Within transition-state theory on HSE06-D3(BJ)//r²SCAN+rVV10, MoCl5 adsorbed on a full inhibitor layer of (dimethylamino)trimethylsilane (bound by SiMe3(NMe2) + H* → SiC3H9* + C2H7N; 3.1 per nm²), less one molecule per cell, on surface-hydroxylated (-111)-oriented monoclinic HfO2 carrying 2.3 terminally bound and 2.3 bridged OH per nm² (1.31 nm² cell) (remark: not checked against measurements; the reference layer relaxed to a lower form; with estimated vibrations) is found to have a Arrhenius activation energy of molecular desorption (400 °C) of 1.58 eV, a log10 of the rate constant of molecular desorption in s⁻¹ (250 °C) of 3.9, a log10 of the rate constant of molecular desorption in s⁻¹ (400 °C) of 7.3 and a log10 of the rate constant of molecular desorption in s⁻¹ (550 °C) of 9.5.